GGA-PBEsol predicts that substitutional antimony in hcp Ru (remark: this method missed its lab check) has a lowest principal value of the elastic dipole (positive if it expands the crystal) of 10.9 eV, a middle principal value of the elastic dipole (positive if it expands the crystal) of 10.9 eV and a highest principal value of the elastic dipole (positive if it expands the crystal) of 15.9 eV.

PBEsol ΔSCF on r2SCAN+rVV10 geometries predicts that an N atom (bonded to H and 2 C, and to Mo of the surface) of intact adsorbed HNMe2 on bare Mo(110) (coverage 0.89 per nm²) (remark: not checked against measurements) has a core-level N 1s binding-energy shift (relative to N bonded to H and 2 C in gaseous HNMe2, after adding the adsorbate-free surface's work function) of -0.13 eV.

r2SCAN+rVV10 predicts that the 4-cation-layer rutile (P42/mnm) TiO2(101) slab in vacuum (bare) (remark: the same calculation in HSE06 missed its lab check; the k-mesh can miss a band edge) has an ionisation energy (from the bulk band edge, mean of both faces) of 6.89 eV.

GGA-PBEsol predicts that the open [11-2] step on the (111) surface of Al (Fm-3m, #225) (unreconstructed, one layer high, from the vicinal (354) surface with terraces 11.4 Å wide, for the Al atom with 10 neighbours within 3.41 Å) has an outward displacement from the bulk site (normal to the vicinal surface) of 0.18 Å and a mean change in its bond lengths from the bulk of 1.0 %.

r2SCAN+rVV10 gives the 180° domain wall on (100) in polar orthorhombic (Pca21) HfO2 (with the tetragonal pattern reversed and the polar layers in register, at +2% biaxial strain across the polar axis) (remark: not checked against measurements) a wall energy of 348.9 mJ/m², a barrier for the whole wall to move one step (with oxygen crossing the cation plane) of 18.8 mJ/m², a change in polarization across the wall (with oxygen crossing the cation plane) of 141.3 μC/cm² and an expansion across the wall of -10 pm.

ωB97M-V//ωB97X-D3(BJ) gives the dissociation of gaseous Ge(O)H2⁺ into GeH2 and O⁺ (remark: not checked against measurements; the ion is at best metastable) a dissociation energy at 0 K of 8.46 eV.

r2SCAN-D4//ωB97X-D3(BJ) gives the dissociation of MoO2ClBr into MoO2Cl and Br in the gas phase (remark: not checked against measurements) a bond dissociation energy at 0 K of 3.79 eV.

r²SCAN gives polar orthorhombic (Pca21) ZrO2 with Ce on 9.38% of the cation sites (stress-free, one quasi-random Zr29Ce3O64 cell, uniform polarization reversal with oxygen crossing the cation planes, through Pbcm) (remark: the same calculation in r2SCAN+rVV10 missed its lab check; real films switch at far lower fields) an intrinsic coercive field from the path's steepest slope (forward) of 14.0 MV/cm and an intrinsic coercive field from the path's steepest slope (backward) of 13.9 MV/cm.

r2SCAN+rVV10 gives the reaction GeH3Cl(g) → GeH3* + Cl* (dissociative adsorption) at two bonded surface atoms (bare Si and bare Si) on otherwise H-covered Si(110) (1.25 nm² cell) a zero-point correction to the activation barrier (from the adsorbed state) of -0.01 eV, a zero-point correction to the transition-state energy (relative to the separated reactants) of 0.02 eV, a zero-point correction to the adsorption energy before reaction of 0.03 eV and a zero-point correction to the reaction energy (from the separated reactants to the product) of 0.04 eV.

rev-vdW-DF2 gives Ru in place of one Si atom 0.4 Å below the Si-terminated ZrSi2(021) surface (axes c < a < b, Ru relaxes off the site) (remark: this method missed its lab check on pure metals) a substitution energy (Ru taken from solid Ru, Si returned to solid Si) of -0.14 eV and a segregation energy (from the like site 5.3 Å deep, negative if this site is favored) of -1.36 eV.

transition-state theory on ωB97M-V//r2SCAN+rVV10 predicts that MoOCl4 adsorbed on amorphous WO3 with 4.1 OH/nm² (model of the native oxide on W) (1.46 nm² cell) (remark: not checked against measurements; one patch of a glass that a learned potential made) has a Arrhenius activation energy of molecular desorption (250 °C) of 0.93 eV, a log10 of the rate constant of molecular desorption in s⁻¹ (150 °C) of 6.0, a log10 of the rate constant of molecular desorption in s⁻¹ (250 °C) of 8.1, a log10 of the rate constant of molecular desorption in s⁻¹ (350 °C) of 9.6 and a log10 of the rate constant of molecular desorption in s⁻¹ (450 °C) of 10.6.

GGA-PBEsol gives Al2O3 (R-3c) (corundum-type structure, in shear on (01-12) along [01-1-1], other stresses relaxed) a true shear stress (at 1.4% shear strain) of 2.45 GPa, a true shear stress (at 3.5% shear strain) of 6.06 GPa, a true shear stress (at 7% shear strain) of 11.9 GPa, a true shear stress (at 10.5% shear strain) of 17.5 GPa, a true shear stress (at 14% shear strain) of 22.7 GPa and a true shear stress (at 17.5% shear strain) of 27.5 GPa.

B3LYP-D4/C-PCM predicts that the intermediate in the aqueous cleavage of the Si-F bond of Si(OSiH3)3-F (a cluster model of fluorinated SiO2) by acid hydrolysis with H3O⁺ (3 further explicit waters, etchant at 1 mol/L, associative path; at this point: adduct) has a Si-F distance (bond to the leaving group) of 1.682 Å.

ωB97M-V//ωB97X-D3(BJ) predicts that the gas-phase oxidative addition of H2O to Co(CO)2(NO) to form CoH(OH)(CO)2(NO) (remark: spin-contaminated) has a Eckart tunneling factor at the highest transition state (100 °C) of 1.6, a Eckart tunneling factor at the highest transition state (200 °C) of 1.4, a Eckart tunneling factor at the highest transition state (300 °C) of 1.2 and a Eckart tunneling factor at the highest transition state (400 °C) of 1.2.

transition-state theory on optB88-vdW//r2SCAN+rVV10 gives the reaction O-H* + MoOF4 → O-MoOF3* + HF at a full inhibitor layer of (dimethylamino)trimethylsilane (bound by SiMe3(NMe2) + H* → SiC3H9* + C2H7N; 2.8 per nm²) on amorphous SiO2 with 4.1 OH per nm² (1.45 nm² cell, gas at 10 Pa) (remark: not checked against measurements; an unconfirmed saddle; one patch of a glass that a learned potential made; the slab has a lower form; with estimated vibrations) a log10 of the rate constant of the reaction from the adsorbed state in s⁻¹ (400 °C) of 0.3.

r2SCAN+rVV10//rev-vdW-DF2 predicts that SiH2N(CH3)2(ads) on TiSi2(021) (C49 structure, Si termination, a < c < b) (remark: the same calculation in rev-vdW-DF2 missed its lab check) has a formation energy (against CH4(g), NH3(g), SiH4(g) and H2(g)) of 0.52 eV.

r²SCAN predicts that O vacancy in amorphous Ga–Zn–O with a cation ratio Ga:Zn of 5:1 (174-atom sample no. 6, Fermi level at the conduction band minimum, against ½O2) (remark: a learned potential made the glass; not checked against measurements) has a lowest formation energy plus long-range migration barrier (charge +2) of 4.99 eV.

r²SCAN predicts that layered hexagonal Ga0.75Sc0.25N doped with 16.7 cat% B, held flat (stress-free, one quasi-random Ga28Sc12B8N48 cell) (remark: the same calculation in HSE06 missed its lab check) has a computed band gap (counting any defect levels) of 2.12 eV.

r²SCAN predicts that a Zn atom (bonded to 4 O; 2.90 Å from the defect) at interstitial H (charge +1; as a hydroxyl; nearest metals Zn at 2.3 Å, Zn at 2.4 Å, Zn at 2.8 Å, In at 2.9 Å and Zn at 2.9 Å) in amorphous mixed oxide of indium, gallium and zinc in the atomic proportions 4:2:3 (remark: not checked against measurements; a learned potential made the glass; without the cell's charged background, about 0.2 eV higher per unit of positive charge; with the core hole its sign may differ) has an initial-state Zn 1s binding-energy shift (relative to its element's mean in the defect-free film) of 0.28 eV and an initial-state Zn 1s binding-energy shift (relative to the same atom without the defect) of -0.06 eV.

RPBE on rescaled r2SCAN geometries gives a freestanding (110) thin film (t = 1.9 nm) of Ru-Al compound RuAl (Pm-3m, #221) (9 atomic layers, with 7.9 F atoms/nm² adsorbed in an ordered layer on the top face, 300 K, current along [001]) (remark: not checked against measurements; for the clean film: functionals differ widely on its moments) a ratio to the clean film's ballistic conductance (along the same crystal direction) of 0.959.

RPBE on r2SCAN geometries gives aluminum at an interstitial site in Ta2C (tantalum carbide) (P-3m1, #164) (remark: not checked against measurements) a solution energy (against bulk Al) of 5.21 eV.

HSE06 on r2SCAN geometries predicts that a Zn atom (bonded to 5 O at 1.96 to 2.36 Å) in amorphous InGaZnO4 (cooled at 3 K/ps) (defect-free, quenched sample 5) (remark: such values missed their lab check; a learned potential made the glass) has a quadrupole coupling C_Q of ⁶⁷Zn of 27.4 MHz.

r²SCAN predicts that an O atom (bonded to 2 Ga and 1 Zn; 3.05 Å from the defect) at interstitial H (charge -1; as a hydroxyl; nearest metals Ga at 2.4 Å, Ga at 2.5 Å, Ga at 2.9 Å, In at 3.1 Å and Ga at 3.3 Å) in amorphous mixed oxide of indium, gallium and zinc in the atomic proportions 1:4:1 (remark: not checked against measurements; a learned potential made the glass; metals trap two of the electrons, and in HSE06 such forms are almost never as stable as charge +1; without the cell's charged background, about 0.2 eV higher per unit of positive charge; with the core hole its sign may differ) has an initial-state O 1s binding-energy shift (relative to its element's mean in the defect-free film) of -0.21 eV and an initial-state O 1s binding-energy shift (relative to the same atom without the defect) of -0.22 eV.

transition-state theory on CCSD(T)//PBE0-D3(BJ) predicts that the gas-phase reaction Bi(NMe2)3 + NH3 → Bi(NH2)(NMe2)2 + HNMe2 (remark: not checked against measurements; the barrier from the reactants' complex may be much higher) has a log10 of the rate per molecule in s⁻¹ under 100 Pa of the co-reactant (200 °C) of -4.2, a log10 of the rate per molecule in s⁻¹ under 100 Pa of the co-reactant (300 °C) of -3.0 and a log10 of the rate per molecule in s⁻¹ under 100 Pa of the co-reactant (400 °C) of -2.1.